Computed values

Calculations on PdPtGeSi (space group P2<sub>1</sub>/m) (+0.5% biaxial strain in the (100) plane) with r2SCAN meta-GGA yield a lattice constant a of 5.634 Å, a lattice constant b of 3.624 Å, a lattice constant c of 6.173 Å, a density of 10.60 g/cm³, a mean distance to the nearest neighbour of 2.451 Å and a shortest distance from Si to its first shell of neighbours of 2.407 Å.

Calculations on Fe<sub>11</sub>Cr<sub>12</sub>C<sub>6</sub> (space group Fm-3m) with DFT (PBE) yield a lattice constant a of 10.42 Å.

Calculations on Zr<sub>3</sub>HfO<sub>8</sub> (space group P1) (+1.5% uniaxial strain along [001]) with DFT (PBE) yield a lattice constant a of 5.171 Å, a lattice constant b of 5.202 Å, a lattice constant c of 5.446 Å, a density of 6.673 g/cm³, a mean distance to the nearest neighbour of 2.086 Å and a shortest distance from Hf to its first shell of neighbours of 2.042 Å.

Calculations on GaAgK<sub>2</sub>H<sub>6</sub> (space group Fm-3m) (at 6 GPa) with DFT (PBEsol) yield a lattice constant a of 7.512 Å, a density of 4.103 g/cm³, a mean distance to the nearest neighbour of 2.004 Å, a shortest distance from H to its first shell of neighbours of 1.829 Å, a longest distance from H to its first shell of neighbours of 1.927 Å and a change in volume of -8.956 %.